[RPBE on r2SCAN geometries] W (tungsten) (Pm-3n), solute Pd atoms (remark: the same calculation in r2SCAN missed its lab check on differences between solutes): equilibrium activation energy for diffusion by the vacancy mechanism, relative to its most stable site = 6.23 eV
[optB86b-vdW on r2SCAN geometries] Au (gold) (Fm-3m), solute Ni atoms (remark: the same calculation in r2SCAN missed its lab check on differences between solutes): equilibrium activation energy for diffusion by the vacancy mechanism, relative to its most stable site = 1.41 eV
[optB86b-vdW on r2SCAN geometries] Os (osmium) (P63/mmc), solute V atoms (remark: the same calculation in r2SCAN missed its lab check on differences between solutes): equilibrium activation energy for diffusion by the vacancy mechanism, relative to its most stable site = 6.34 eV